{"formula": "Cs2SiH6", "sg": "#225", "case": "Ga substituting for Si, 1 in every 8 substituted", "xc": "r2SCAN meta-GGA", "remark": "doubtful", "average of the 6 shortest interatomic distances from the doping site [Å]": 1.718}
{"formula": "Nb4VC5", "sg": "C2/m", "case": "Si substituting for C (next to 4 Nb and 2 V), 1 in 15", "xc": "r2SCAN meta-GGA", "remark": "doubtful: the result may have an error that comes from the set-up or the analysis", "average of the 6 shortest interatomic distances from the doping site [Å]": 2.444}
{"formula": "ZnO2", "sg": "Pa-3", "case": "W substituting for Zn, 1 in 8", "xc": "DFT (PBEsol)", "average of the 6 shortest interatomic distances from the doping site [Å]": 1.956, "relative change in mean atomic volume [%]": 5.935}
{"formula": "SrMg2H6", "sg": "P4/mmm", "case": "Sb substituting for Mg, 1 in 8", "xc": "r2SCAN meta-GGA", "average of the 6 shortest interatomic distances from the doping site [Å]": 2.440, "relative change in mean atomic volume [%]": 2.298}
{"formula": "Ba2AgO6I", "sg": "#148", "case": "Br substituting for I, 1 in every 4 substituted", "xc": "r2SCAN meta-GGA", "remark": "doubtful", "average of the 6 shortest interatomic distances from the doping site [Å]": 1.839}
{"formula": "pyrite-type magnesium dioxide", "case": "Zr substituting for Mg, 1 in every 8 substituted", "xc": "r2SCAN meta-GGA", "average of the 6 shortest interatomic distances from the doping site [Å]": 2.163, "relative change in mean atomic volume [%]": 4.010}
{"formula": "Ag3PSe4", "sg": "#31", "case": "Sb substituting for Ag (site 1 of 2), 1 in every 12 substituted", "xc": "r2SCAN meta-GGA", "average of the 6 shortest interatomic distances from the doping site [Å]": 2.970, "relative change in mean atomic volume [%]": 2.509}
{"formula": "LiNbO2", "sg": "P63/mmc", "case": "Mn substituting for Li, 25% Mn", "xc": "r2SCAN meta-GGA", "average of the 6 shortest interatomic distances from the doping site [Å]": 2.594, "relative change in mean atomic volume [%]": 6.757}
{"formula": "Na2SrSnI6", "sg": "#146", "case": "Cs substituting for Na (site 2 of 2), 1 in every 6 substituted", "xc": "r2SCAN meta-GGA", "average of the 6 shortest interatomic distances from the doping site [Å]": 3.854, "relative change in mean atomic volume [%]": 3.981}
{"formula": "tungstia", "sg": "#19", "case": "Mo substituting for W, 1 in every 8 substituted", "xc": "DFT (PBEsol)", "average of the 6 shortest interatomic distances from the doping site [Å]": 1.921}
{"formula": "niobium(IV) selenide", "sg": "#187", "case": "Sr substituting for Nb (site 1 of 3), 1 in every 12 substituted", "xc": "rVV10", "average of the 6 shortest interatomic distances from the doping site [Å]": 3.153, "relative change in mean atomic volume [%]": 5.010}
{"formula": "barium bismuth oxide", "sg": "#146", "case": "P substituting for Bi (site 2 of 2), 1 in every 8 substituted", "xc": "HSE06 hybrid DFT", "average of the 6 shortest interatomic distances from the doping site [Å]": 1.753, "relative change in mean atomic volume [%]": -5.278}
{"formula": "δ-tungsten mononitride", "case": "Cr substituting for W, 1 in every 18 substituted", "xc": "r2SCAN meta-GGA", "remark": "doubtful: the cell may not be fully relaxed", "average of the 6 shortest interatomic distances from the doping site [Å]": 2.227}
{"formula": "NbMoSe2Te2", "sg": "#187", "case": "Fe substituting for Nb, 1 in every 4 substituted", "xc": "r²SCAN+rVV10", "remark": "doubtful: a missing or small moment may come from starting with too little spin, or none", "average of the 6 shortest interatomic distances from the doping site [Å]": 2.484, "relative change in mean atomic volume [%]": -1.636}